Computed values

When LaYPdAg intermetallic (space group Amm2) is calculated with r²SCAN, the real part of the dielectric function at 633 nm is -1.2 and the imaginary permittivity ε″ at 633 nm is 13.